DFT results

Compound, System, Functional, Remark, Initial-state O 1s binding-energy shift (relative to its element's mean in the defect-free film) [eV], Initial-state O 1s binding-energy shift (relative to the same atom without the defect) [eV]
InGaZnO4 in a low-density amorphous state at 4.75 g/cm³, "O atom (bonded to 2 In and 2 Zn; 2.69 Å from the defect) at an O vacancy holding one H (charge -1; as H on metal; the missing O was bonded to 3 In; nearest metals In at 1.6 Å, In at 1.9 Å, In at 2.1 Å, Zn at 3.0 Å and Zn at 3.3 Å)", DFT-r2SCAN, "not checked against measurements; a learned potential made the glass; it may ionize in a larger cell; metals trap two of the electrons, and in HSE06 such forms are almost never as stable as charge +1; without the cell's charged background, about 0.2 eV higher per unit of positive charge; with the core hole its sign may differ", -0.59, -0.28